formula & space group & system & theory & remark & result \\
\hline
2H-aluminium nitride & - & Ti$_{\mathrm{Al}}$-H$_{\mathrm{i}}$, total spin moment of 1 μB in the +1 charge state and 0 μB in the 0 charge state, with a metastable structure in the +1 charge state & DFT-r2SCAN & one charge is never the lowest (negative U); such values missed their lab check & emission width at 0 K (electron capture at charge +1) 0.72 eV \\
amorphous HfO2 on amorphous In3GaZn2O8 & - & In atom (bonded to 5 O at 2.00 to 2.28 Å; 3.6 Å from the defect's centre; 2.9 Å into the amorphous In3GaZn2O8 from the interface) at N on O's site with added H (charge +5; spin moment 1 μB; 1.8 Å into the amorphous In3GaZn2O8 from the interface) in a stack & DFT-HSE06 & one small model of the interface; includes a wider rearrangement of the stack; atoms move off their sites & intrinsic-atomic-orbital (IAO) charge of In (ground state) 1.16 e \\
amorphous In-Ga oxide (In:Ga = 1:2) & - & O atom (bonded to 3 Ga; 2.44 Å from the defect) at an O vacancy with two H 3.5 and 4.1 Å away (charge 0; as two H on metals; the missing O was bonded to 1 In and 2 Ga; the metals nearest to the vacant site are Ga at 2.0 Å, In at 2.0 Å, Ga at 2.3 Å, In at 3.0 Å and In at 3.5 Å) & DFT-r2SCAN & not checked against measurements; a learned potential made the glass; with the core hole its sign may differ & initial-state O 1s binding-energy shift (relative to its element's mean in the defect-free film) -0.32 eV; initial-state O 1s binding-energy shift (relative to the same atom without the defect) -0.16 eV \\
amorphous In-Zn oxide (In:Zn = 2:1) & - & In atom (bonded to 5 O; 2.38 Å from the defect) at an O vacancy (charge +2; the missing O was bonded to 4 In and 1 Zn; nearest metals In at 2.3 Å, In at 2.3 Å, Zn at 2.4 Å, In at 2.4 Å and In at 2.5 Å) & DFT-r2SCAN & not checked against measurements; a learned potential made the glass; without the cell's charged background, about 0.2 eV higher per unit of positive charge; with the core hole its sign may differ & initial-state In 1s binding-energy shift (relative to its element's mean in the defect-free film) 0.37 eV; initial-state In 1s binding-energy shift (relative to the same atom without the defect) -0.13 eV \\
bare Si(001)-2×1 & - & reaction Si3H8(g) → SiH(SiH3)2* + H* (dissociative adsorption) at facing atoms of two dimer rows (bare Si and bare Si), simulation cell of area 2.36 nm² & rev-vdW-DF2//r2SCAN+rVV10 & not checked against measurements & adsorption energy before reaction (negative if bound) -0.84 eV \\
metallic silver & Fm$\bar{3}$m & antimony diffusion by exchange with a vacancy, Ag-site substitutional–vacancy pair, vacancy also on the Ag site & optB86b-vdW on r2SCAN geometries & the same calculation in r2SCAN missed its lab check on differences between solutes & activation energy of diffusion with equilibrium vacancies 1.45 eV; activation energy of diffusion at a fixed vacancy concentration 0.50 eV \\
amorphous In-Ga-Zn oxide (In:Ga:Zn = 1:2:1) & - & Ga atom (neighbours O at 1.85, 1.89, 1.92, 2.03 and 2.30 Å; nearest metal Ga at 2.92 Å), defect-free, quenched sample 8 & DFT-r2SCAN & not checked against measurements; a learned potential made the glass & initial-state Ga 1s binding-energy shift (relative to its element's mean in the defect-free film) 0.35 eV \\
RhCl(PF3)2 adsorbed on Rh(211) precovered with 7.9 NH per nm² & - & 1.78 nm² cell & r2SCAN+rVV10//rev-vdW-DF2 & the same calculation in rev-vdW-DF2 missed its lab check on clean surfaces; an adsorbed state may be short-lived; it may split as it lands; the slab's lower magnetic state isn't used & adsorption energy (negative if bound) -2.61 eV \\
tantalum trialuminide & I4/mmm & D0₂₂, uniaxial deformation normal to (001) with the transverse lattice clamped & DFT-r2SCAN & not checked against measurements; approximate; only a few wavevectors were tested & true stress at the first instability (by a soft phonon) 29.2 GPa; engineering tensile strain at the first instability 15.6 % \\
beta-gallium sesquioxide & - & point defect C$_{\mathrm{i}}$, charge +1, spin 1/2, about C1 symmetry, nucleus: Ga with 3 O at 1.82 to 1.86 Å and 1 C at 1.89 Å, 1.89 Å from the atom with the most spin & DFT-HSE06 & this charge is never the stable one; the isotropic part lacks core polarization & principal ⁶⁹Ga hyperfine value (smallest in size) -80.0 MHz; principal ⁶⁹Ga hyperfine value (middle in size) -112 MHz; principal ⁶⁹Ga hyperfine value (largest in size) -122 MHz \\
BaF2(111) & - & reaction Ba* + F* + Ga(NMe2)3(g) → Ba(NMe2)* + GaF(NMe2)2(g) at a top Ba atom (originally bonded to 7 F), 1.48 nm² cell & HSE06-D3(BJ)//r2SCAN+rVV10 & not checked against measurements & reaction energy of the ligand's uptake 1.41 eV \\
4H-carborundum & - & As$_{\mathrm{Si}}$-Cl$_{\mathrm{C}}$, hexagonal Si site plus cubic (k) C site, M(q = +3) = 1 μ_B, M(q = +2) = 0 μ_B & DD-r2SCAN & the pair isn't bound at some charges; such barriers missed their lab check, and real ones can be far lower & classical capture barrier from the configuration-coordinate curves (hole capture at charge +2) 0.12 eV; Marcus capture barrier (hole capture at charge +2) 0.10 eV \\